Calculated properties

When minrecordite C2CaO6Zn is calculated with HSE06 hybrid DFT, the calculated bandgap energy is 6.17 eV.